Calculated properties

## monoclinic AlInScN$_{3}$ (P2/m), neutral In vacancy (site 2 of 2), 48-site supercell, all Δμ = 0 relative to the elemental phases
DFT-r2SCAN results
formation energy: 4.8 eV

## SrLaAgSe3 (C2/m), neutral Ag-on-La antisite, 36-atom cell, from the pure elements
vdW-DF-C09 results
remark: doubtful: it includes the strain energy of another functional's geometry
formation energy: 6.4 eV

## FrGaP (Immm), neutral Fr vacancy, 30-atom cell, from the pure elements
DFT-PBEsol results
formation energy: 1.6 eV

## tetragonal magnesium boron nitride (P4/mmm), neutral interstitial B, 56-site supercell, all Δμ = 0 relative to the elemental phases
MACE-MPA-0 (machine-learned potential) results
formation energy: 0.9 eV

## orthorhombic Ni$_{4}$Sc$_{3}$Ge$_{2}$Si$_{2}$ (Immm), neutral Ge-on-Si antisite defect, 33-site supercell, all Δμ = 0 relative to the elemental phases
DFT-PBEsol results
formation energy: 0.5 eV

## tetragonal AlCoTa$_{4}$ (P4/mcc), neutral Co-on-Al antisite defect, 24-site supercell, all Δμ = 0 relative to the elemental phases
DFT-HSE06 results
remark: doubtful: it includes the strain energy of another functional's geometry
formation energy: 1.2 eV

## hexagonal GaCuZr (P$\bar{6}$m2), neutral Ga-on-Zr antisite defect (site 2 of 2), 36-site supercell, all Δμ = 0 relative to the elemental phases
DFT-r2SCAN results
formation energy: 2.3 eV

## cubic ZnRhHfSc (F$\bar{4}$3m), neutral Zn vacancy, 32-site supercell, all Δμ = 0 relative to the elemental phases
DFT-HSE06 results
remark: doubtful: it includes the strain energy of another functional's geometry
formation energy: 0.9 eV

## orthorhombic Ti$_{2}$KF$_{7}$ (Cmmm), neutral interstitial Ti, 30-site supercell, all Δμ = 0 relative to the elemental phases
DFT (LDA) results
remark: doubtful: it includes the strain energy of another functional's geometry
formation energy: 2.5 eV

## tetragonal Pd$_{6}$NbCa (P4/mmm), neutral Pd vacancy (next to 4 Nb and 8 Pd), 32-site supercell, all Δμ = 0 relative to the elemental phases
DFT-PBEsol results
formation energy: 2.1 eV

## monoclinic Tl$_{2}$RbCsI$_{4}$ (P2/m), neutral Tl vacancy (site 2 of 2), 32-site supercell, all Δμ = 0 relative to the elemental phases
MACE-MPA-0 (machine-learned potential) results
formation energy: 1.1 eV

## monoclinic NbCaSr$_{2}$O$_{6}$ (P2$_{1}$/c), neutral O vacancy (site 1 of 3), 40-site supercell, all Δμ = 0 relative to the elemental phases
DFT-r2SCAN results
formation energy: -0.8 eV

## tetragonal PtSr$_{2}$H$_{4}$ (I4/mmm), neutral H vacancy (12-fold site), 35-site supercell, all Δμ = 0 relative to the elemental phases
PET-OMat-S (machine-learned potential) results
formation energy: 0.0 eV

## Ca2Pt3Zn (R-3m), neutral H interstitial, 24-atom cell, from the pure elements
vdW-DF3-opt2 results
remark: doubtful: it includes the strain energy of another functional's geometry
formation energy: 0.2 eV

## monoclinic IrCuS$_{2}$ (P2$_{1}$/m), neutral S vacancy (site 2 of 2), 32-site supercell, all Δμ = 0 relative to the elemental phases
DFT-r2SCAN results
remark: doubtful: it includes the strain energy of another functional's geometry
formation energy: 2.5 eV

## HfZrSn2S8 (C2/m), neutral Zr-on-Sn antisite, 24-atom cell, from the pure elements
vdW-DF3-opt1 results
remark: doubtful: it includes the strain energy of another functional's geometry
formation energy: -3.8 eV